DFT results

Calculations on Li replacing Nb (LiNb) in Nb-Au compound Nb3Au [Pm-3n, No. 223] (substituted fraction x = 1/24) with r2SCAN+SOC yield a density of states within about 0.4 eV of the Fermi energy of 1.010 states/eV per atom.
With WC, we obtain for a neutral Bi vacancy (VBi) in Y3As2Bi [P-3m1, No. 164] (simulation box of 24 atoms) a density of states within about 0.4 eV of the Fermi energy of 0.338 states/eV per atom.
With HSE06, we obtain for the Ba-Sr-Zn compound Ba2SrZn [P4/mmm, No. 123] a density of states within about 0.4 eV of the Fermi energy of 0.913 states/eV per atom.
With r2SCAN+rVV10, we obtain for Ag replacing Pt (AgPt) in delafossite PtCoO2 (14.3% Ag-doped) a density of states within about 0.4 eV of the Fermi energy of 0.144 states/eV per atom.
Calculations on a neutral Ag vacancy (VAg) in CuPt-type PdAg (simulation box of 32 atoms) with SG4 yield a density of states within about 0.4 eV of the Fermi energy of 0.565 states/eV per atom.
With r2SCAN, we obtain for Si replacing Al (SiAl) (site 6 of 6) in Pt-Ni-Cu-Al compound PtNiCu2Al6 [P3m1, No. 156] (substituted fraction x = 1/24) a density of states within about 0.4 eV of the Fermi energy of 0.191 states/eV per atom.
With HSE06, we obtain for W replacing Co (WCo) in PdCoO2 delafossite (25% W-doped) a density of states within about 0.4 eV of the Fermi energy of 0.346 states/eV per atom.
Calculations on the Ti-Cr compound Ti7Cr6 [R-3m, No. 166] with PBEsol yield a density of states within about 0.4 eV of the Fermi energy of 1.183 states/eV per atom, a G_VRH of 42.92 GPa, a VRH Young's modulus of 118.9 GPa, a second-order elastic constant C11 of 252.3 GPa, a second-order elastic constant C12 of 164.2 GPa and a second-order elastic constant C13 of 120.5 GPa.